{"compound": "θ-TaN", "space_group": "No. 187", "system": "Ba-on-Ta substitution, site fraction 1/18", "method": "r2SCAN", "energy of substitution [eV]": 8.39}